Calculated properties

formula	symmetry	functional	remark	incompressibility [GPa]
Ga3In2P3Sb2	R3m, rhombohedral	MACE-MPA-0 (machine-learned potential)	-	54
Cd2AsI	I-42d, tetragonal	HISS	-	33
Ru4CrNb3	Im-3m, cubic	DFT-PBEsol	-	250
pyrite-type SiAs2	Pa-3, cubic	DFT-PBEsol	-	90
CaRbH2F	P4/mmm, tetragonal	PET-MAD-S 1.6+D3(BJ) (machine-learned potential)	-	33
KLiMgSe2	I-4m2	DFT-PBEsol	-	24
Zr2Cu4Se3S3	Cm, monoclinic	DFT-PBEsol	-	55
ZnRu3Si2	P4/mmm, tetragonal	DFT-PBEsol	-	242
NiCo3Mn4	P4/mmm, tetragonal	DFT-PBEsol	-	205
LiTaRuPb	F-43m	DFT-PBEsol	-	162
Al3GaTi2	Cmmm, orthorhombic	DFT-PBEsol	-	115
Mg3PCl3	Pm	PET-OMat-S (machine-learned potential)	-	18
LaTiC	Pmmn	PET-OMat-S (machine-learned potential)	-	51
Hf4N3O	Cmmm, orthorhombic	MACE-MPA-0 (machine-learned potential)	-	256
Sn3SrS4	R-3m, rhombohedral	DFT-PBEsol	-	59
Ta2BaO6	P-31m, trigonal	DFT-r2SCAN	-	98
KBa2ReO6	Fm-3m	DFT-PBEsol	doubtful: the cell is unstable against strain in DFT	87
BiCaO3	R3, rhombohedral	DFT-PBEsol	-	98
AlAuCs2H6	Cm, monoclinic	DFT-PBEsol	-	10
CdSr2C3N6	C2/m, monoclinic	PET-OMAD-S (machine-learned potential)	-	67
AlRuO4	P2_1/c, monoclinic	DFT-r2SCAN	doubtful	228
W5Ta2	R-3m, rhombohedral	DFT-PBEsol	-	290
TaZrHf2N4	P3m1, trigonal	MACE-MPA-0 (machine-learned potential)	-	282
Ba2Ac2O4IBr	Amm2	BEEF-vdW	-	30
Al2InScN4	P-4m2, tetragonal	DFT-PBEsol	-	168
Cu3PSSe3	Cm	PET-OMat-S (machine-learned potential)	-	69
ZnPtNb	P-6m2, hexagonal	PET-MAD-S 1.6 (machine-learned potential)	-	187
Al6Pt4RhRu	I4/mmm, tetragonal	DFT-PBEsol	-	192
AlCa2GeP	P2_1/m, monoclinic	DFT-PBEsol	-	53
ZnCu2GeTeSe3	Cm	PET-OMat-S+D3(BJ) (machine-learned potential)	-	63
Ga2In2P3Sb	Cmm2, orthorhombic	DFT (LDA)	-	71
In3AlV2Hf	Fmm2, orthorhombic	DFT-HSE06	-	121